First-principles data

a-InGaZnO₄ (low density, 4.75 g/cc), In atom (with a share of the trapped electrons; neighbours O at 2.12, 2.14 and 2.19 Å; nearest metal Zn at 2.57 Å; 3.12 Å from the defect) at interstitial H (charge -1; as a hydroxyl; nearest metals Zn at 2.6 Å, In at 2.7 Å, Ga at 2.7 Å, Zn at 2.8 Å and Ga at 2.9 Å) by HSE06 on r2SCAN geometries (remark: such values missed their lab check, which had only other elements; a learned potential made the glass; metals trap two of the electrons, and in HSE06 such forms are almost never as stable as charge +1; includes a lasting rearrangement of the glass) -> C_Q(¹¹⁵In) -426 MHz, quadrupolar asymmetry parameter ηQ 0.62
clean monoclinic WO₃(001), ordered monolayer of the carboxylic acid C13H26O2 (R-COOH → RCOO* + H*, R = dodecyl, H* on a surface anion), areal density 3.69 nm⁻², 2-molecule supercell by rev-vdW-DF2 (remark: this kind of calculation missed its lab check; protons moved, so the layer isn't quite the equation's product) -> height of the monolayer's topmost atom above that of the uncoated surface, excluding hydrogen atoms 11.0 Å
zinc blende indium phosphide [F-43m], germanium at the indium position (Ge_In), chemical potentials referenced to the elemental phases by HSE06 (remark: not checked against measurements) -> formation energy (EF = Eg/2) 0.70 eV, stable charge state q at midgap EF 1 e, defect formation energy at the valence band maximum (q = +1) -0.01 eV
wurtzite ZnO alloyed with Mg at 33.3% of the cation sites, cell and ions relaxed to zero stress, single Zn₃₂Mg₁₆O₄₈ SQS cell by HSE06 (remark: not checked against measurements) -> low-frequency dielectric constant for E ⊥ c, clamped cell 7.05, ε33^S (static) 8.06
gaseous NEt3, name: triethylamine by binary-encounter-Bethe (BEB) theory on Hartree-Fock orbitals with an ωB97M-V threshold -> peak electron-impact total ionization cross section (TICS) 18.5 Å²
monoclinic HfO2 [P21/c], P migration by the interstitial mechanism, path: the lowest for long-range travel within one plane, charge -1 by HSE06 (remark: not checked against measurements) -> lowest eigenvalue of the saddle-point elastic dipole tensor relative to the orientation-averaged ground state (positive for lattice expansion) 3.4 eV, second-largest eigenvalue of the migration dipole tensor P_sad − ⟨Pgs⟩, ground state averaged over its orientations, positive sign for dilation 18.9 eV, ΔP_max, largest principal elastic dipole of the transition state after subtracting the orientation-averaged ground-state dipole (positive for dilatation of the crystal) 23.3 eV
gaseous CFClBr2, name: dibromochlorofluoromethane by PBE0-D3(BJ)//ωB97X-D3(BJ) (remark: not checked against measurements) -> adiabatic ionization energy (rearranged cation) 10.15 eV, VEA 0.29 eV, AEA 1.40 eV, vertical electron detachment energy of the anion 2.91 eV
reaction of [MoO₂(OH)₂(H₂O)] with C₂H₄O₃ in water to give [MoO₂(C₂H₃O₃)(OH)(H₂O)] and H₂O, ligand, in any protonation state: glycolate by PBE0-D3(BJ)/SMD//B3LYP-D4 with no outer waters (remark: not checked against measurements, and ωB97M-V/SMD's mean absolute error on binding constants is 8.1 log units) -> base-10 logarithm of the equilibrium constant at 25 °C 0.9
α-cristobalite SiO₂(101) with a single-silanol density of 4.9 nm⁻², band of the O-H stretch of weakly hydrogen-bonded OH bonded to Hf and Si (one mode per cell) at the reacting site after the step Hf-O-H* + HfCl4 → Hf-O-HfCl3* + HCl (earlier: HfCl4 binds at O-H and loses Cl as HCl, then H2O replaces the grafted group's Cl with OH, releasing HCl (three times)), simulation cell of 1.6 nm² by PBEsol (remark: not checked against measurements; the product may have lower forms; rough, from few k-points) -> absolute IR intensity A per cell (E ∥ surface, both directions summed) 380 km/mol
germanium [Fd-3m], ordered alloy with magnesium at a site fraction x = 1/16 on the germanium sublattice, Ge₁₅Mg (F-43m), uncharged cell, pure shear stress on (111) along [11-2], other stresses zero by HSE06 on r2SCAN geometries (remark: not checked against measurements; a rough estimate, from a coarse k-mesh; earlier instabilities weren't tested) -> τ_ideal (est. at r2SCAN γ_peak) 5.06 GPa
OH/H-terminated Si(100)-(2×1) (one of each per dimer, all OH on the same side of the dimer row), band of the Mo-O stretch of O bonded to Mo and Si (mixed with the Si-O stretch of O bonded to Mo and Si; motion of the slab's own bonds; one mode per cell) at the reacting site after the step O-H* + MoO2Cl2 → O-MoO2Cl* + HCl, simulation cell of 1.2 nm² by rev-vdW-DF2 (remark: not checked against measurements; the product may have lower forms) -> out-of-plane IR intensity per cell 0.0 km/mol
reaction AlH3(N(CH3)3)* → AlH2(N(CH3)3)* + H* on Al/Ni-terminated NiAl(110) precovered with 12.8 Al per nm², A = 0.94 nm² by r2SCAN+rVV10//rev-vdW-DF2 (remark: the same calculation in rev-vdW-DF2 missed its lab check on clean surfaces' barriers) -> intrinsic activation energy of the surface step, from the adsorbed reactant 0.12 eV, apparent activation barrier, referenced to the gas-phase reactant -1.11 eV, transition-state energy relative to that on the clean surface, both referenced to the gas phase 1.14 eV